When In3ZnSr (110) (space group I4mm, tetragonal) is calculated with r2SCAN meta-GGA, the E_surf is 0.70 J/m2.
We ran r2SCAN+rVV10 on Pt2CsTe3 (space group R-3m, rhombohedral) and found that its density is 7.72 g/cm³, its energy relative to competing phases is -35 meV/atom and its cohesion energy is 4.10 eV/atom.
When TaSn3Hf12O32 (space group C2, monoclinic) is calculated with r2SCAN meta-GGA, the density is 9.01 g/cm³, the energy relative to competing phases is 64 meV/atom and the cohesion energy is 7.19 eV/atom.
We ran r2SCAN+rVV10 on Ru3Sr2O10 (space group C2/m, monoclinic) and found that its cell volume per atom is 13.0 Å³/atom.
We ran r2SCAN meta-GGA on Hf5CN3F (space group R3m, rhombohedral) (spin-unpolarized) and found that its theoretical band-gap energy is 0.00 eV.
We ran r2SCANh on InSbTe3 (space group R3m, rhombohedral) and found that its heat of formation is -0.27 eV/atom.
We ran r2SCAN+rVV10 on ScGe2 (space group Cmcm, orthorhombic) and found that its density is 5.79 g/cm³, its cohesion energy is 4.72 eV/atom and its total density of states (TDOS) at E_F is 0.355 per eV per atom.
When the (001) surface of LaCrO4 (space group P21/c) is calculated with r2SCAN+rVV10, the electron affinity E_ea calculated with a semilocal XC functional is 4.80 eV and the semilocal IP is 5.11 eV.